TiWMoC3 (space group R3m, #160)
functional: phonons alone in PBEsol, at 300 K
electron MFP at room temperature: 19.1 nm

ZrCo2B2 (space group I4/mmm, #139)
functional: phonons alone in PBEsol, at 300 K
electron MFP at room temperature: 12.0 nm

BaPdSb (space group P-6m2, #187)
functional: phonons alone in PBEsol, at 300 K
electron MFP at room temperature: 5.5 nm

Mg2Ti2C (space group P-3m1, #164)
functional: phonons alone in PBEsol, at 300 K
electron MFP at room temperature: 11.3 nm

BaPdBi (space group P63/mmc, #194)
functional: phonons alone in PBEsol, at 300 K
electron MFP at room temperature: 3.4 nm

LaZnGe (space group P-6m2, #187)
functional: phonons alone in PBEsol, at 300 K
electron MFP at room temperature: 2.6 nm

TiTa2NbB4 (space group Pmm2)
functional: phonons alone in PBEsol, at 300 K
electron MFP at room temperature: 15.3 nm

PtCdIn (space group P4/nmm, #129)
functional: phonons alone in PBEsol, at 300 K
electron MFP at room temperature: 17.5 nm

NbMoN (space group P4/nmm)
functional: phonons alone in r2SCAN, at 300 K
electron MFP at room temperature: 12.5 nm

YAl2C2 (space group P-3m1, #164)
functional: phonons alone in PBEsol, at 300 K
electron MFP at room temperature: 13.4 nm

LiPt2Zn (space group Fm-3m, #225)
functional: phonons alone in PBEsol, at 300 K
electron MFP at room temperature: 33.0 nm

V3MoP4 (space group P-6m2)
functional: phonons alone in PBEsol, at 300 K
electron MFP at room temperature: 9.2 nm

CaPd2Zn3 (space group P6/mmm, #191)
functional: phonons alone in PBEsol, at 300 K
electron MFP at room temperature: 12.0 nm

L12 PaIr3
functional: phonons alone in PBEsol, at 300 K
electron MFP at room temperature: 22.1 nm

KHf3N4 (space group R-3m, #166)
functional: phonons alone in PBEsol, at 300 K
electron MFP at room temperature: 2.3 nm

Ti3ZnB4 (space group P-6m2, #187)
functional: phonons alone in PBEsol, at 300 K
electron MFP at room temperature: 7.9 nm

SrRh2P2 (space group I4/mmm, #139)
functional: phonons alone in PBEsol, at 300 K
electron MFP at room temperature: 4.4 nm

La2GeSiTe (space group R3m, #160)
functional: phonons alone in PBEsol, at 300 K
electron MFP at room temperature: 4.9 nm

Ni2SbTe (space group P-6m2)
functional: phonons alone in PBEsol, at 300 K
electron MFP at room temperature: 8.0 nm

ordered Hf0.5Ti1.5As (space group I4mm, #107)
functional: phonons alone in PBEsol, at 300 K
electron MFP at room temperature: 7.9 nm

Y2AsS (space group R-3m, #166)
functional: phonons alone in PBEsol, at 300 K
electron MFP at room temperature: 9.7 nm

LuGa3 (space group Pm-3m)
functional: phonons alone in PBEsol, at 300 K
electron MFP at room temperature: 8.7 nm

CaMg3Hg4 (space group Im-3m, #229)
functional: phonons alone in PBEsol, at 300 K
electron MFP at room temperature: 7.1 nm

NbSe (space group P-6m2)
functional: phonons alone in PBEsol, at 300 K
electron MFP at room temperature: 4.6 nm